First-principles data

Cs2ZrP2 (space group Ibam, orthorhombic)
functional: r²SCAN+rVV10
heat of formation: -0.9 eV per atom

Li3MoCl6 (space group P-31c, trigonal)
functional: r²SCAN+U
heat of formation: -1.7 eV per atom

RbMgNpBr6 (space group P-31c, trigonal)
functional: r²SCAN+U
heat of formation: -1.9 eV per atom

LaYGa2O6 (space group Pmc21, orthorhombic)
functional: r²SCAN
heat of formation: -3.0 eV per atom